Computed values

Within PBEsol on rescaled r²SCAN geometries, diffusion of interstitial N in ditungsten carbide [No. 162] (resting state: N_C + kicked-out C) (remark: not checked against measurements; the lowest interstitial has a host atom off its site, which may take a high barrier to reach; in the undisturbed crystal it would dissolve less, bind to vacancies more strongly and perhaps move faster; reaching this path from the most stable site may cost more) is found to have an Em in the (001) plane (w/o ZPE) of 1.28 eV and an activation energy for migration in the (001) plane including r2SCAN zero-point energy of 1.26 eV.
Within ωB97M-V/C-PCM//B3LYP-D4, the aqueous cleavage of the Si-O bond of SiF-O at a corner of the cube Si8O12, whose other corners bear H (a cluster model of SiO2) by HF (with 3 extra explicit water molecules and 1 M etchant, via an associative route) (remark: this method missed its lab check) is found to have a maximum Gibbs energy rise from the reactants or any minimum to a later transition state at 25 °C of 77.7 kJ mol⁻¹ and a decadic logarithm of the Eyring–Polanyi rate per bond in s⁻¹ at 25 °C with etchant at 1 mol dm⁻³ of -0.8.
A substitutional La impurity at the C site in 4H-silicon carbide [No. 186] (4H crystal, +3 charged defects at 1E20 cm^-3, La relaxes away from the C h-site, no scattering by free electrons or holes) was studied in HSE06 (partly with r²SCAN force constants) + T-matrix and Boltzmann transport (remark: the same calculation in r2SCAN missed its lab check on dopants that give free carriers; the defect's scattering is probably a little low; from a small supercell, whose images affect the defect strongly), where its average phonon-defect relaxation rate 1/τ at 2 THz, force-constant change only equals 0.77 ns⁻¹, its average phonon-defect relaxation rate 1/τ at 3 THz, force-constant change only equals 5.9 ns⁻¹, its average phonon-defect relaxation rate 1/τ at 4 THz, force-constant change only equals 58 ns⁻¹, its average phonon-defect relaxation rate 1/τ at 6 THz, force-constant change only equals 190 ns⁻¹, its average phonon-defect relaxation rate 1/τ at 8 THz, force-constant change only equals 240 ns⁻¹ and its average phonon-defect relaxation rate 1/τ at 12 THz, force-constant change only equals 200 ns⁻¹.
wurtzite BeO with Zn on 33.3% of the cation sites (stress-free, one quasi-random Be32Zn16O48 cell, uniform polarization reversal through the layered hexagonal structure) was studied in LDA, where its spontaneous polarization Ps (half the switched charge along c) equals 111.5 μC cm⁻².